First-principles data

## Ni7Al2Ge2 (space group P-6m2), -2.25% biaxial strain in the (0001) plane
r2SCAN results
theoretical VBM–CBM gap: 0.00 eV

## Sc3Y2N5 (space group C2/m), on the lattice of Sc3In2N5
PBEsol results
average DOS within approximately ±0.2 eV of the Fermi level: 0.033 states/eV per atom

## K$_2$MoO$_4$ (space group Fd$\bar{3}$m)
PBEsol results
theoretical VBM–CBM gap: 4.57 eV

## ZrCu (space group P4/nmm)
PET-OMat-S (machine-learned potential) results
cell volume per atom: 17.5 Å3/atom